First-principles data

| crystal | symmetry | case | method | remark | net spin moment [Bohr magnetons per atom] |
|---|---|---|---|---|---|
| LuScCu4O8 | I-4 | - | r2SCAN | - | 0.14 |
| α-oxygen (O) | - | - | rVV10+SOC | - | 1.00 |
| Ca2VO3 | Immm | +1.6% uniaxial deformation along [010] | HSE06 | - | 0.00 |
| Cs2Ni2CoS4 | Fmmm | - | PBEsol | - | 0.11 |
| TmBi2O4Br | P4/mmm | (001) in-plane biaxial strain of +1.5% | PBEsol | - | 0.25 |
| NdRhIn2 | Cmcm | - | PBEsol | - | 0.84 |
| Ba2ScFeO6 | Fm-3m | - | PBEsol | not the ground state | 0.30 |
| Hf2TiMnAl3 | P6mm | - | WC | doubtful | 0.20 |
| L12 Pt3Ni | Pm-3m | - | PBEsol | doubtful | 0.31 |
| Fe2IrAu | C2/m | - | HSE06 | doubtful: this method may have relaxed the cell to another structure than the given one | 1.91 |
| NiV | Pm-3m | - | vdW-DF2 | - | 0.60 |
| W3Fe | Fm-3m | - | revTPSS | not the ground state | 0.47 |
| CoPdNi4 | Cmmm | (001) in-plane biaxial strain of +2.25% | HISS | doubtful: the cell isn't fully relaxed | 1.02 |
| YCo2P2 | Fmmm | - | PBEsol+SOC | - | 0.26 |
| La2FeNiO6 | R-3 | - | mBEEF | - | 0.40 |
| Mn2WCo3Pt3Ni3 | P-1 | - | HSE06 | - | 1.34 |
| FeCoNi2 | P4/mmm | - | OFR2 | - | 1.40 |
| CaMnCr4Se8 | F-43m | +1% uniaxial strain along [111], other dimensions held | r2SCAN | - | 1.21 |
| Y2CrN | R-3m | (0001) in-plane biaxial strain of +1.5% | MS-B86bl | - | 0.81 |
| CrC | Fm-3m | (110) in-plane biaxial strain of +1.6% | PBEsol | - | 0.41 |
| Mn2C | Pnnm | - | PBEsol | - | 0.94 |
| CsOsF6 | R-3 | +3% uniaxial deformation along [1-100] | vdW-DF-cx | - | 0.38 |
| MnIrPtAl | F-43m | - | WC | - | 1.11 |
| Co3PtN | Pm-3m | (001) in-plane biaxial strain of +1% | HSE06 | - | 1.23 |